First-principles data

At the r2SCAN+D3(BJ) level, the (10-11) surface plane of rhombohedral Zr3O2 (space group #167) (11.5 Å slab) shows a density of states N(E) averaged over approximately EF ± 0.2 eV of 0.485 states/eV per atom. According to BLYP, the (010) surface of Co2Pt2Cu (space group Imm2) (7.2 Å film) has a density of states N(E) averaged over approximately EF ± 0.2 eV of 1.050 states/eV per atom, a spin polarisation of the electronic states near the Fermi level of -62.74 % and a maximum local spin moment of 1.950 Bohr magnetons. At the HSE12 level, the (11-20) surface plane of hexagonal V4GaGeC2 (space group #187) (4.4 Å slab) shows a density of states N(E) averaged over approximately EF ± 0.2 eV of 0.117 states/eV per atom. According to GAM, the (0 0 1) surface plane of tetragonal ZrTaSi (space group #139) (7.3 Å slab) (remark: doubtful) has a density of states N(E) averaged over approximately EF ± 0.2 eV of 0.638 states/eV per atom. According to HISS, the (010) surface of V3C (space group Pnma) (16.4 Å film) has a density of states N(E) averaged over approximately EF ± 0.2 eV of 0.480 states/eV per atom. At the r2SCAN level, hexagonal Hf4C2AsTe (space group #187) shows a density of states N(E) averaged over approximately EF ± 0.2 eV of 0.282 states/eV per atom. At the LDA level, the (0 1 0) surface plane of orthorhombic VMo2 (space group #63) (19.5 Å slab) (remark: doubtful: the k-mesh, or the interpolation on it, may be too coarse) shows a density of states N(E) averaged over approximately EF ± 0.2 eV of 0.695 states/eV per atom. According to HSE06, the (1 0 0) surface plane of tetragonal Ti2Ni (space group #140) (11.9 Å slab) has a density of states N(E) averaged over approximately EF ± 0.2 eV of 0.990 states/eV per atom. At the r2SCAN level, the (1 1 0) surface plane of cubic TiTaMoIr (space group #216) (6.6 Å slab) shows a density of states N(E) averaged over approximately EF ± 0.2 eV of 0.798 states/eV per atom. At the PBEsol level, the (11-20) surface of Co4NiCu (space group P3m1) (3.7 Å film) shows a density of states N(E) averaged over approximately EF ± 0.2 eV of 1.270 states/eV per atom, a spin polarisation of the electronic states near the Fermi level of -73.40 % and a maximum local spin moment of 1.945 Bohr magnetons. At the WC level, the (10-10) surface plane of hexagonal Ca3PdGa3Ge2 (space group #189) (6.0 Å slab) shows a density of states N(E) averaged over approximately EF ± 0.2 eV of 0.905 states/eV per atom. According to PBEsol, tetragonal Ti2TaSn (space group #123) has a density of states N(E) averaged over approximately EF ± 0.2 eV of 0.713 states/eV per atom and an average electron speed at the Fermi level of 3.523 10⁵ m/s.